DFT results

Crystal & Case & Method & Remark & Result \\
\hline
Ti5Si3(0001) slab, Si/Ti-terminated, with adsorbed atomic F & - & rev-vdW-DF2 & the program warned about an electronic state & shortest F–Ti bond length between adsorbate and surface 2.11 Å \\
atomic F adsorbed on TiN(111), with a full layer of F in the places of the next N & adsorbate density 1.08 nm^-2 & r2SCAN+rVV10 & an idealized termination; a bond of the surface opens & shortest bond from adsorbate F to surface Ti 2.01 Å \\
clean C54-TiSi2(001) with adsorbed TiF4 & 0.64 intact molecules per nm² & rev-vdW-DF2 & the thin slab distorts; the surface is metastable, as it has a lower form & shortest bond from adsorbate F to surface Ti 1.96 Å \\
CF4 adsorbed on bare rutile TiO2(110) & coverage 0.87 per nm², intact & r2SCAN+rVV10 & - & shortest bond from adsorbate F to surface Ti 2.65 Å; maximum adsorption-induced C–F bond length change 0.019 Å \\
HF/TiC(100) adsorption system with a bare substrate & 0.82 intact molecules per nm² & vdW-DF2 & at best metastable, as a reacted form is lower in r2SCAN+rVV10 & shortest bond from adsorbate F to surface Ti 2.51 Å \\
CHF3 on clean Ti(0001) & 0.84 intact molecules per nm² & rev-vdW-DF2 & the program warned about an electronic state & shortest bond from adsorbate F to surface Ti 2.25 Å \\